With transition-state theory on rev-vdW-DF2//r²SCAN+rVV10 (no better than guessing on published processes), we obtain for the initial uptake of tricarbonyl(trimethylenemethane)ruthenium after the inhibitor pyrrole (100 Pa; a layer with a one-molecule gap in each cell wherever it stays) on clean TiN(100) vs. a-SiO2 with 4.1 OH/nm² (p_precursor = 10 Pa) (remark: this method missed its lab check on sticking probabilities; first steps on ideal surfaces, not a film's selectivity; one patch of a glass that a learned potential made; the limits are for a further step that takes 1 s or no time; the reference surface relaxed to a lower form; the slab has a lower form; this approach missed its lab check on selectivity; uptake on SiO2 is rough; uptake on TiN(100) is rough) a lower limit of log10 of the uptake rate on TiN(100) over that on SiO2 (150 °C) of -6.3, a lower limit of log10 of the uptake rate on TiN(100) over that on SiO2 (250 °C) of -5.1, a lower limit of log10 of the uptake rate on TiN(100) over that on SiO2 (350 °C) of -4.1, a upper limit of log10 of the uptake rate on TiN(100) over that on SiO2 (150 °C) of -0.3, a upper limit of log10 of the uptake rate on TiN(100) over that on SiO2 (250 °C) of 2.2 and a upper limit of log10 of the uptake rate on TiN(100) over that on SiO2 (350 °C) of 4.1.